orthorhombic InMoO4 (Cmmm) | r2SCAN+U | density: 6.31 g/cm³ | energy above competing phases: 8 meV/atom
tetragonal ErB2C2 (P4/mbm) | r²SCAN (remark: 4f moments left out) | magnetic moment: 0.00 μB/atom
tetragonal Pd5CdAs (P4/mmm) | r²SCAN | magnetic moment: 0.00 μB/atom
YMg2In3 (Cmmm) | linear response in r2SCAN | electron-phonon coupling λ: 0.357
orthorhombic TlWSbO6 (Ima2) | r²SCAN | lattice thermal conductivity in its best direction at 300 K by the Boltzmann equation in r2SCAN: 2.02 W/(m K)
triclinic Zn2Cr5(PO4)6 (P-1) | r2SCAN+DMFT at 600 K with no U on the anions, paramagnetic, at long wavelengths | long-wave refractive index by DMFT: 1.833
BaRhP (P213) | G₀W₀@r2SCAN | lifetime of electrons at 2 eV by G0W0: 9.2 fs | inelastic mean free path of electrons at 2 eV by G0W0: 1.9 nm | inelastic mean free path of electrons at 5 eV by G0W0: 0.6 nm | lifetime of holes at 2 eV by G0W0: 5.4 fs | inelastic mean free path of holes at 2 eV by G0W0: 0.5 nm
orthorhombic Li3MoO4 (Pmmn) | r²SCAN | volume: 10.2 Å³/atom
YPS (Pnma), (001) surface | r²SCAN | surface energy: 0.52 J/m2
diyttrium carbide electride (R-3m) | a calculation of the electrons' pair interaction (RPA screening on LDA's bands) | screened Coulomb repulsion μ: 0.54
hexagonal AlZr3N2 (P6_3/mmc) | phonons alone in r2SCAN, at 300 K | mean free path of electrons at 300 K in r2SCAN, with any correction for spin-orbit coupling: 4.3 nm | phonon-limited resistivity at 300 K in r2SCAN, with any correction for spin-orbit coupling: 64.63 μΩ cm
orthorhombic Sr3Cu2Sn7 (Cmmm) | r2SCAN, with independent particles | film's extinction coefficient k at 193 nm: 1.81 | film's refractive index n at 193 nm: 0.94
tetragonal Ag4HfTe4 (I-42m) | TASK | calculated excess of the least direct gap over the band gap in TASK: 0.32 eV
orthorhombic SrIn2Se4 (Fddd) | r2SCANh | volume: 29.7 Å³/atom
tetragonal BeZnSi2P4 (I-42m), (211) slab | r²SCAN | surface energy: 1.16 J/m2
monoclinic Ba3SrMg2Si4O14 (Cm) | HSE06 | calculated least direct gap: 6.41 eV
tetragonal ytterbium(II) fluoride (P4_2/mnm) | Boltzmann equation in r2SCAN | mean width of the phonons, as a share of their frequency, at 300 K by the Boltzmann equation in r2SCAN: 17.09 %
orthorhombic Pt2RhGe (Fmmm) | G₀W₀@r2SCAN | lifetime of electrons at 2 eV by G0W0: 6.6 fs | inelastic mean free path of electrons at 2 eV by G0W0: 4.0 nm | inelastic mean free path of electrons at 5 eV by G0W0: 2.0 nm | lifetime of holes at 2 eV by G0W0: 3.9 fs | inelastic mean free path of holes at 2 eV by G0W0: 0.9 nm
tetragonal Ga4GeAs2Se (I-42m) | r2SCAN+rVV10 | lattice thermal conductivity along a at 300 K by the Boltzmann equation in r2SCAN: 17.53 W/(m K) | lattice thermal conductivity along b at 300 K by the Boltzmann equation in r2SCAN: 17.53 W/(m K) | lattice thermal conductivity along c at 300 K by the Boltzmann equation in r2SCAN: 15.57 W/(m K) | free path beyond which half of the heat is carried at 300 K by the Boltzmann equation in r2SCAN: 126.4 nm | mean lattice thermal conductivity with one isotope of each element at 300 K by the Boltzmann equation in r2SCAN: 17.29 W/(m K) | share of the heat-carrying phonons' scattering that is by four-phonon collisions at 300 K by the Boltzmann equation in r2SCAN: 9.5 %
tetradymite-type Sb2Te2Se (R-3m) | vdW-DF-cx | density: 6.37 g/cm³ | energy above competing phases: -10 meV/atom | states at Fermi level: 0.00 per eV per atom
cubic NaLiMgGe (F-43m), (110) slab | r2SCAN+rVV10 | surface energy: 0.69 J/m2
CaMgS2 (R-3m) | r²SCAN | density: 2.63 g/cm³ | energy above competing phases: 28 meV/atom | cohesive energy: 4.47 eV/atom
titanium dioxide-B | r2SCAN with the gap of HSE06, with independent particles | film's extinction coefficient k at 532 nm: 0.00 | film's refractive index n at 532 nm: 2.32
ScGaO3 (Pna21) | r²SCAN | electronic permittivity by r2SCAN: 4.00
wurtzite-stannite Cu2CdGeS4 (Pmn21), temperature: 300 | r2SCAN+rVV10 | lattice thermal conductivity in its best direction at 300 K by the Boltzmann equation in r2SCAN: 4.96 W/(m K) | mean lattice thermal conductivity with one isotope of each element at 300 K by the Boltzmann equation in r2SCAN: 4.49 W/(m K) | share of the heat-carrying phonons' scattering that is by four-phonon collisions at 300 K by the Boltzmann equation in r2SCAN: 16.7 % | free path beyond which half of the heat is carried at 300 K by the Boltzmann equation in r2SCAN: 145.7 nm | lattice thermal conductivity along a at 300 K by the Boltzmann equation in r2SCAN: 4.96 W/(m K) | lattice thermal conductivity along b at 300 K by the Boltzmann equation in r2SCAN: 3.69 W/(m K)
monoclinic Bi3ScMo2O12 (C2/c) | r²SCAN | density: 6.89 g/cm³ | energy above competing phases: -9 meV/atom | cohesive energy: 5.22 eV/atom
triclinic Cu4Mg2V6O21 (P1) | r2SCAN+U (remark: the magnetic order is undecided) | largest atomic moment: 0.73 μB | magnetisation: 0.05 T | lead of parallel spins over the best other order: -4 meV per magnetic atom
T′-praseodymium cuprate (I4/mmm) | r2SCAN+U | shear modulus: 67 GPa | Young's modulus: 174 GPa
monoclinic Bi3Te2Se2 (C2/m), (10-1) slab | r2SCAN+rVV10 | work function: 4.06 eV
CuPt-ordered Ga0.5Al0.5As (R3m) | HSEsol | calculated band gap: 1.74 eV
FeB-type titanium monosilicide | r²SCAN | phonon-limited resistivity at 300 K along the best direction in r2SCAN: 20.27 μΩ cm | ratio of the highest to the lowest resistivity by direction in r2SCAN: 1.05 | phonon-limited resistivity at 77 K by Ziman's formula in r2SCAN: 1.56 μΩ cm | rise of the phonon-limited resistivity with temperature at 300 K in r2SCAN: 0.421 % per K | Drude lifetime of the electrons at 300 K in r2SCAN: 38.9 fs | plasma energy in r2SCAN: 2.46 eV
AgHg6F12 (R-3) | r²SCAN | shear modulus: 13 GPa | Young's modulus: 37 GPa